DFT results

Compound & Symmetry & System & Method & Remark & Result \\
\hline
ZnInGaO$_4$ (indium gallium zinc oxide) & R3m & Ta$_{Zn}$, ordered host, 1×10²⁰ defects per cm³ in charge state +3, excluding free-carrier scattering & r2SCAN + T-matrix and Boltzmann transport & this method missed its lab check on dopants that give free carriers; the defect's scattering is probably a little low; the real, disordered material conducts heat much less well & lattice thermal conductivity at 300 K (along c) 12.3 W/(m K) \\
GaN(10$\bar{1}$0) (one OH per top Ga, one H per top N) after HCl adsorption of 4.1 nm⁻² & - & cell area 0.99 nm² & RPBE//r2SCAN+rVV10 & a rebuilt layer, which a real surface needn't reach & shift of the vacuum level from the unmodified surface (against the potential deep in the slab) 1.35 eV \\
bare Ir(111) & - & band of the bend of IrH bonded to 9 Ir and Si (the higher in wavenumber of 2 such; one mode per cell) at the reacting site before the step SiH2Cl* → SiH2* + Cl* (earlier: SiH2Cl2 dissociates at its bond to Cl), 1.0 nm² cell & r2SCAN+rVV10 & not checked against measurements; one H had left the Si atom beforehand, which the equation doesn't show & infrared intensity (per cell, field normal to the surface) 3.5 km/mol \\
wurtzite zinc oxide & - & Pd$_{Zn}$, 1 × 10^20 defects per cm^3, each with charge +1 and 3 unpaired electrons, no phonon scattering by free carriers & PBEsol (partly with r2SCAN force constants) + T-matrix and Boltzmann transport & the same calculation in r2SCAN missed its lab check on dopants that give free carriers; the defect's scattering is probably a little low; leaves out scattering by the defect's spin or reorientation; the longest shear waves are probably too slow & mean phonon-defect scattering rate (0.5 THz) 0.041 ns⁻¹; mean phonon-defect scattering rate (1 THz) 0.95 ns⁻¹ \\
a-Ga-Zn-O (cation ratio Ga:Zn = 1:1) & - & O atom (bonded to 1 Ga and 3 Zn; 3.81 Å from the defect) at interstitial H (charge -1; as a hydroxyl; nearest metals Ga at 2.5 Å, Zn at 2.6 Å, Zn at 2.8 Å, Zn at 2.8 Å and Ga at 3.1 Å) & r2SCAN meta-GGA & not checked against measurements; a learned potential made the glass; metals trap two of the electrons; includes a lasting rearrangement of the glass; without the cell's charged background, about 0.2 eV higher per unit of positive charge; with the core hole its sign may differ & initial-state O 1s binding-energy shift (relative to its element's mean in the defect-free film) 0.25 eV; initial-state O 1s binding-energy shift (relative to the same atom without the defect) -0.17 eV \\
surface step Al(acac)(CH$_3$)* → Al(CH$_3$)* + acac* on NiAl(100), Al-terminated slab & - & acac: acetylacetonate & RPBE//rev-vdW-DF2 & - & activation barrier from the adsorbed reactant 0.70 eV \\
Pt & Fm-3m & Ta on Pt's site at the 1/2⟨110⟩ 60° dislocation, Burgers vector 1/2⟨110⟩, line along ⟨110⟩, glide plane (111), one defect per 8.3 Å of line & RPBE on PBEsol geometries & the same calculation in r2SCAN missed its lab check in other metals & binding energy to the dislocation (positive if they attract) 0.08 eV \\
rhombohedral lanthanum aluminate & - & Pd$_{Al}$ & r2SCAN with HSE06 band edges & such peaks were too low in GaN & emission peak if radiative (hole capture at charge 0) 1.69 eV \\
MgCp2 on bare W(110) & - & molecular adsorption, coverage 0.88 nm⁻² & vdW-DF2 & partly dissociated, with a bond stretched by over 18% & shortest bond from adsorbate Mg to surface W 2.83 Å \\
ZrO$_2$ (zirconia) & P4$_2$/nmc & tetragonal structure, uniaxial tension along [110], other stresses relaxed & r2SCAN meta-GGA & past the first instability in r2SCAN & transverse strain (along [001], at 5% tensile strain) -0.4 %; transverse strain (along [001], at 7.5% tensile strain) -0.2 %; transverse strain (along [001], at 10% tensile strain) 0.0 %; transverse strain (along [001], at 12.5% tensile strain) 0.4 %; transverse strain (along [001], at 15% tensile strain) 0.9 %; transverse strain (along [001], at 17.5% tensile strain) 1.5 % \\
adsorbed CH$_3$CHCHC → adsorbed CH$_3$CCHC + adsorbed H on θ-CuAl$_2$(101) with Al/Cu termination & - & - & optB88-vdW//rev-vdW-DF2 & the same calculation in rev-vdW-DF2 missed its lab check; the surface itself rearranges & activation barrier from the adsorbed reactant 1.09 eV \\
SiCl4 adsorbed on Ru/Si-terminated CsCl-type RuSi(110) precovered with 2.1 tmm per nm² & - & 0.97 nm² cell, tmm: trimethylenemethane & r2SCAN+rVV10//rev-vdW-DF2 & the same calculation in rev-vdW-DF2 missed its lab check on clean surfaces & adsorption energy (negative if bound) -0.49 eV; change in adsorption energy from the clean surface (positive if weaker) 0.03 eV \\
Sb substituting for Si at the coincidence interface of Si-terminated NiSi2(111) with Si-terminated 3C-SiC(111) & - & one solute atom per 1.13 nm², matched at 9:13 surface cells, rotated by 13.9°, SiC strained by 2.9% and 2.9% & r2SCAN meta-GGA & not checked against measurements; an idealized interface, with no sites tried inside the SiC; the conductor would break within itself first; includes a transfer of charge that parted faces wouldn't have & free-surface segregation energy from a substitutional site in bulk NiSi2 (negative if bound) (solute on the SiC fracture surface) -3.58 eV \\
MoOCl$_4$* → MoCl$_4$* + O* on Mo(321) precovered with 16.2 B/nm² & - & A = 1.11 nm² & r2SCAN+rVV10//rev-vdW-DF2 & the same calculation in rev-vdW-DF2 missed its lab check on clean surfaces' barriers; the search may have missed a lower arrangement of the layer; the barrier may be far too high, as the top wasn't joined to the reactant; no saddle, as the path falls straight to the products & energy of the proposed path's top relative to the gas-phase reactant -3.52 eV \\
HfO2 on Si(001) & - & O atom (bonded to 3 Hf at 2.03 to 2.28 Å; 2.4 Å from the defect's centre; 2.8 Å into the amorphous HfO2 from the interface) at an O vacancy (charge 0; 2.7 Å into the amorphous HfO2 from the interface) in a stack & r2SCAN ΔSCF on HSE06 geometries & atoms' shifts narrowly missed their lab check; one small model of the interface & core-level O 1s binding-energy shift (relative to the same atom without the defect) 0.10 eV \\
bare β-Si3N4(0001) & - & W atom (in F3W; bonded to 3 F, and to 3 N of the surface) of the adsorbed product of the step WF5* → WF4* + F* (earlier: WF6 dissociates at its bond to F), coverage 0.67 per nm² & r2SCAN on r2SCAN+rVV10 geometries & the surface is metastable, as it has a lower form; the product may have lower forms; less sure, as electrons probably drifted into a level that the hole pulls down & Bader charge of W (with the core hole, counting its charge) 2.50 e; adsorbate's gain of Bader electrons with the core hole (which overstates the charge transfer) 1.08 \\